DFT results

Within PBEsol+DMFT, Hf2MoCN2 (Imm2, orthorhombic) is found to have a largest lasting moment of a d shell in the paramagnet of 0.215 μB, a largest instantaneous moment of a d shell of 1.723 μB and a mass enhancement of the quasiparticles of 1.166. Within r2SCAN, Li2Na2ZrS3Se (P1, triclinic) is found to have an energy of formation of -1.43 eV per atom. Within r2SCAN, MgZn2S3 (P3m1, trigonal) (biaxially strained by +1% in the (0001) plane, cell otherwise fixed) is found to have a mean distance to the nearest neighbour of 2.361 Å, a shortest distance from Mg to its first shell of neighbours of 2.415 Å and a longest distance from Mg to its first shell of neighbours of 2.461 Å. Within PET-OMat-S (machine-learned potential), FeAlH6 (R-3, rhombohedral) is found to have a volume of 7.1 Å³ per atom. Rb2LiIrCl6 (I4/m) was studied in HSE06, where its elastic constant C33 equals 31.77 GPa, its elastic constant C44 equals 15.14 GPa, its Poisson's ratio (Hill average) equals 0.313, its longitudinal speed of sound in a polycrystal equals 3.140 km/s, its transverse speed of sound in a polycrystal equals 1.637 km/s and its elastic Debye temperature equals 187.1 K. IrNi4Zn5 (P4/mmm, tetragonal) was studied in MACE-MPA-0 (machine-learned potential), where its elastic constant C44 equals 101.2 GPa and its Poisson's ratio (Hill average) equals 0.341. Al4AsSb3 (P3m1) (+1.5% uniaxial strain along [0001]) was studied in r2SCAN (remark: without LO-TO splitting), where its top optical phonon equals 352 cm⁻¹. Within PBEsol, NaLaIn2Cl6 (R3, rhombohedral) is found to have an energy of formation of -1.65 eV per atom. Within HSE06, IrCu2Al3 (P-3m1, trigonal) is found to have a lowest optical phonon at the zone centre (negative if imaginary) of 106.0 cm⁻¹. HfWSi (Pnma, orthorhombic) was studied in PBEsol, where its calculated band gap equals 0.00 eV. TiSn2 (Fddd, orthorhombic) was studied in PBEsol, where its volume equals 20.4 Å³ per atom. Within HSE06, Ag2Al (P21/m, monoclinic) (remark: without LO-TO splitting) is found to have a top optical phonon of 254 cm⁻¹.